Calculated properties

uncovered Cu(111) substrate, one impact of a neutral 50 eV Ar atom, θ = 0°, trajectory passing 0.71 Å from one outermost Cu and 1.90 Å from a second outermost Cu, substrate at 0 K | r²SCAN (remark: not checked against measurements; one trajectory, not a mean) | lasting energy change (of the relaxed slab and whatever left it, at rest, over the untouched slab and the free projectile) 1.81 eV
Si0.5Ge0.5(100)-(2×1), with one Cl on each dimer atom, one impact of a neutral 25 eV Ne atom, incident along the normal, aimed at a point 0.1 Å from the highest Si atom, on a line that passes 0.64 Å from Cl 1.9 Å above the top and 0.10 Å from Si at the top, slab at 0 K | RPBE on r2SCAN geometries (remark: not checked against measurements; one trajectory, not a mean) | lasting energy change (of the relaxed slab and whatever left it, at rest, over the untouched slab and the free projectile) 4.00 eV
Si(100)-(2×1):Br with one Br per dimer Si atom, one impact of a neutral 35 eV Ar atom, 0° incidence, targeted 0.1 Å from the highest atom, which is Br, passing 0.10 Å from Br 2.1 Å over the top and 0.70 Å from Si level with the top, 0 K slab | r2SCAN+rVV10 on r2SCAN geometries (remark: not checked against measurements; one trajectory, not a mean) | lasting energy change (of the relaxed slab and whatever left it, at rest, over the untouched slab and the free projectile) 1.60 eV
bare Al(100), one impact of a neutral 25 eV Ar atom, incident along the normal, aimed at a point 0.1 Å from the highest Al atom, on a line that passes 0.10 Å from Al at the top and 1.90 Å from Al 2.1 Å below the top, slab at 0 K | r2SCAN+rVV10 on r2SCAN geometries (remark: not checked against measurements; one trajectory, not a mean) | lasting energy change (of the relaxed slab and whatever left it, at rest, over the untouched slab and the free projectile) 1.06 eV